When a free-standing (110) film of 6 cation layers cut from rutile (P42/mnm) TiO2 (2×1 cell, bare, doped with 1 Al for Ti and 1 interstitial H per 38 Å² cell, dopants in the second cation layer) is calculated with one-shot HSE06 on r2SCAN+rVV10 orbitals and geometries (remark: not checked against measurements), the solution energy (taking up corundum and H2O and giving off rutile TiO2) is 0.023 eV per Al. When an isolated slab with 6 metal-atom layers built from bulk antipolar Pbca HfO2 in the (001) orientation (Al one cation layer below the outermost, 2 Al-for-Hf substitution and 1 missing O per 52 Å² cell, nothing adsorbed, axes of the 10.0 × 5.2 × 5.0 Å cell) is calculated with PBEsol on r2SCAN+rVV10 geometries (remark: not checked against measurements; includes a move of the O vacancy to the surface), the solution energy relative to corundum and monoclinic HfO2 is 0.475 eV per Al and the doping-induced change in the vacuum level difference (dopant-side surface minus opposite surface) is 0.99 eV. When a free-standing (-111) film of 6 cation layers cut from monoclinic (P21/c) ZrO2 (bare, doped with 1 Al for Zr and 1 F for O per 44 Å² cell, dopants in the middle layers) is calculated with one-shot HSE06 on r2SCAN+rVV10 orbitals and geometries (remark: not checked against measurements), the solution energy per Al, taking up corundum and HF and giving off monoclinic ZrO2 and H2O is 0.544 eV per Al.